Crystal	Space group	Functional	Remark	Energy of formation [eV per atom]
Pt5Sn2	P4/mmm	PET-OMat-S (machine-learned potential)	-	-0.4
Zn3Pt2Ce	P6/mmm, No. 191	MS-B86bl	doubtful: it includes the strain energy of another functional's geometry	-0.7
MoHgBa2O6	I4/m, No. 87	optB88-vdW	doubtful: it includes the strain energy of another functional's geometry	-2.5
Hf3Ti3GeSi2	P-62m	r2SCAN meta-GGA	-	-0.8
YIn2ScN4	Pmm2, No. 25	WC	doubtful: it includes the strain energy of another functional's geometry	-0.8
PuO	R-3m, No. 166	MACE-MPA-0 (machine-learned potential)	doubtful	-2.7
PbPd5Ge	P4/mmm, No. 123	MACE-MPA-0 (machine-learned potential)	-	-0.4
Ga2Lu6N	Fm-3m, No. 225	revTPSS	doubtful: it includes the strain energy of another functional's geometry	-0.9